DFT results

With r²SCAN+rVV10, we obtain for Mn_3 on α-cristobalite SiO2(101) with 4.9 F/nm² (lowest-energy flat-lying configuration) (remark: the flat form isn't level) a shortest Mn-Mn bond length in the cluster of 2.76 Å, a shortest distance to a surface F atom of 2.71 Å, a Bader charge transfer from the cluster to the support (positive when the cluster loses electrons) of 0.15 e, a cluster net spin magnetic moment from Hirshfeld analysis of 14.8 Bohr magnetons and a cluster–support adhesion energy, E_adh (gas-phase cluster fixed in the adsorbed geometry as reference, positive for binding) of 0.35 eV.
With r²SCAN+rVV10, we obtain for Mn6 cluster adsorbed on clean MgO(100) (lowest-energy flat-lying configuration) a shortest Mn-Mn bond length in the cluster of 2.65 Å, a shortest distance to a surface O atom of 2.14 Å, a Bader charge transfer from the cluster to the support (positive when the cluster loses electrons) of -0.06 e, a cluster net spin magnetic moment from Hirshfeld analysis of 0.0 Bohr magnetons and a cluster–support adhesion energy, E_adh (gas-phase cluster fixed in the adsorbed geometry as reference, positive for binding) of 5.07 eV.
Calculations on Mn_2 on β-Si3N4(10-10) (4.5 NH2 nm⁻² and 4.5 NH nm⁻²) (lowest-energy flat-lying configuration) with r²SCAN+rVV10 yield a shortest Mn-Mn bond length in the cluster of 2.71 Å, a shortest distance to a surface N atom of 2.17 Å, a Bader charge transfer from the cluster to the support (positive when the cluster loses electrons) of 0.10 e, a cluster net spin magnetic moment from Hirshfeld analysis of 0.3 Bohr magnetons and a cluster–support adhesion energy, E_adh (gas-phase cluster fixed in the adsorbed geometry as reference, positive for binding) of 1.43 eV.
With r²SCAN+rVV10, we obtain for a supported Mn6 cluster on the bare (10-10) facet of ZnO in the wurtzite (B4) structure (lowest in energy among the heaped or upright isomers) a shortest Mn-Mn bond length in the cluster of 2.65 Å, a shortest distance to a surface O atom of 1.98 Å, a Bader charge transfer from the cluster to the support (positive when the cluster loses electrons) of 3.02 e, a cluster net spin magnetic moment from Hirshfeld analysis of 9.0 Bohr magnetons and a cluster–support adhesion energy, E_adh (gas-phase cluster fixed in the adsorbed geometry as reference, positive for binding) of 9.49 eV.
With r²SCAN+rVV10, we obtain for Mn_5 on TiN(111):F, with F in all sites of the next N layer (lowest-energy flat-lying configuration) (remark: an idealized termination) a shortest Mn-Mn bond length in the cluster of 2.64 Å, a shortest distance to a surface F atom of 2.24 Å, a Bader charge transfer from the cluster to the support (positive when the cluster loses electrons) of 1.21 e, a cluster net spin magnetic moment from Hirshfeld analysis of 4.0 Bohr magnetons and a cluster–support adhesion energy, E_adh (gas-phase cluster fixed in the adsorbed geometry as reference, positive for binding) of 1.76 eV.